Calculated properties

[HSE06 on r2SCAN geometries] amorphous In-Ga-Zn oxide (In:Ga:Zn = 1:3:6), hydroxyl's H at interstitial H (charge -1; with two electrons trapped on metals) (remark: such values missed their lab check, which had only other elements; a learned potential made the glass; some sites may ionize in a larger cell; some sites include a lasting rearrangement of the glass; most sites are probably less stable than at charge +1): size of the quadrupole coupling C_Q of ²H (mean over 32 sites) = 0.246 MHz, size of the quadrupole coupling C_Q of ²H (lowest of 32 sites) = 0.185 MHz, size of the quadrupole coupling C_Q of ²H (highest of 32 sites) = 0.304 MHz, scatter (1σ) of the size of the quadrupole coupling C_Q of ²H (over 32 sites) = 0.036 MHz, size of the quadrupole coupling C_Q of ²H (mean over the 7 sites where its O is bonded to 1 Ga and 1 Zn) = 0.259 MHz, size of the quadrupole coupling C_Q of ²H (mean over the 9 sites where its O is bonded to 1 Ga and 2 Zn) = 0.241 MHz
[LAK on r2SCAN geometries] amorphous InGaZnO_x (In/Ga/Zn molar ratio 10/1/1), hydroxyl's H at interstitial H (charge +1) (remark: such values missed their lab check, which had only other elements; a learned potential made the glass; some sites aren't minima in HSE06; some sites include a lasting rearrangement of the glass): size of the quadrupole coupling C_Q of ²H (mean over the 13 sites where its O is bonded to 3 In) = 0.232 MHz
[r2SCAN] amorphous InGaO_x (In/Ga = 1/2), hydroxyl's H at interstitial H (charge -1; with two electrons trapped on metals) (remark: such values missed their lab check, which had only other elements; a learned potential made the glass; some sites may ionize in a larger cell; some sites aren't minima in HSE06; most sites include a lasting rearrangement of the glass; most sites are probably less stable than at charge +1): size of the quadrupole coupling C_Q of ²H (mean over 33 sites) = 0.234 MHz, size of the quadrupole coupling C_Q of ²H (lowest of 33 sites) = 0.060 MHz, size of the quadrupole coupling C_Q of ²H (highest of 33 sites) = 0.293 MHz, scatter (1σ) of the size of the quadrupole coupling C_Q of ²H (over 33 sites) = 0.047 MHz, size of the quadrupole coupling C_Q of ²H (mean over the 6 sites where its O is bonded to 2 Ga) = 0.207 MHz, size of the quadrupole coupling C_Q of ²H (mean over the 4 sites where its O is bonded to 2 In) = 0.249 MHz
[LAK on r2SCAN geometries] a-InGaZnO4 at a low density of 4.75 g/cm³, hydroxyl's H at interstitial H (charge +1) (remark: such values missed their lab check, which had only other elements; a learned potential made the glass; some sites aren't minima in HSE06; some sites include a lasting rearrangement of the glass): size of the quadrupole coupling C_Q of ²H (mean over the 4 sites where its O is bonded to 1 In, 1 Ga and 1 Zn) = 0.263 MHz
[HSE06 on r2SCAN geometries] amorphous InGaZnO_x (In/Ga/Zn molar ratio 4/1/1), H on metal at interstitial H (charge -1) (remark: such values missed their lab check, which had only other elements; a learned potential made the glass; some sites aren't minima in HSE06; some sites include a lasting rearrangement of the glass; most sites probably have a lower form): size of the quadrupole coupling C_Q of ²H (mean over the 10 sites where it's bonded to 1 In and 1 Zn) = 0.061 MHz
[LAK on r2SCAN geometries] amorphous In-Zn oxide (In:Zn = 1:5), hydroxyl's H at interstitial H (charge -1; with two electrons trapped on metals) (remark: such values missed their lab check, which had only other elements; a learned potential made the glass; most sites may ionize in a larger cell; some sites include a lasting rearrangement of the glass; most sites are probably less stable than at charge +1): size of the quadrupole coupling C_Q of ²H (mean over 24 sites) = 0.218 MHz, size of the quadrupole coupling C_Q of ²H (lowest of 24 sites) = 0.140 MHz, size of the quadrupole coupling C_Q of ²H (highest of 24 sites) = 0.301 MHz, scatter (1σ) of the size of the quadrupole coupling C_Q of ²H (over 24 sites) = 0.048 MHz, size of the quadrupole coupling C_Q of ²H (mean over the 8 sites where its O is bonded to 1 In and 2 Zn) = 0.207 MHz, size of the quadrupole coupling C_Q of ²H (mean over the 3 sites where its O is bonded to 2 Zn) = 0.215 MHz
[LAK on r2SCAN geometries] amorphous InGaZnO_x (In/Ga/Zn molar ratio 1/1/4), H on metal at an O vacancy holding two H (charge +2) (remark: such values missed their lab check, which had only other elements; a learned potential made the glass; some sites aren't minima in HSE06): size of the quadrupole coupling C_Q of ²H (mean over 6 sites) = 0.051 MHz, size of the quadrupole coupling C_Q of ²H (lowest of 6 sites) = 0.041 MHz, size of the quadrupole coupling C_Q of ²H (highest of 6 sites) = 0.065 MHz, scatter (1σ) of the size of the quadrupole coupling C_Q of ²H (over 6 sites) = 0.010 MHz
[r2SCAN] amorphous InZnO_x (In/Zn = 1/2), H on metal at an O vacancy holding one H (charge -1; with two electrons trapped on metals) (remark: such values missed their lab check, which had only other elements; a learned potential made the glass; most sites may ionize in a larger cell; some sites include a lasting rearrangement of the glass; most sites are probably less stable than at charge +1): size of the quadrupole coupling C_Q of ²H (mean over the 10 sites where it's bonded to 2 Zn) = 0.057 MHz
[HSE06 on r2SCAN geometries] amorphous InGaZnO_x (In/Ga/Zn molar ratio 2/2/1), hydroxyl's H at interstitial H (charge +1) (remark: such values missed their lab check, which had only other elements; a learned potential made the glass; some sites include a lasting rearrangement of the glass): size of the quadrupole coupling C_Q of ²H (mean over 33 sites) = 0.233 MHz, size of the quadrupole coupling C_Q of ²H (lowest of 33 sites) = 0.124 MHz, size of the quadrupole coupling C_Q of ²H (highest of 33 sites) = 0.300 MHz, scatter (1σ) of the size of the quadrupole coupling C_Q of ²H (over 33 sites) = 0.042 MHz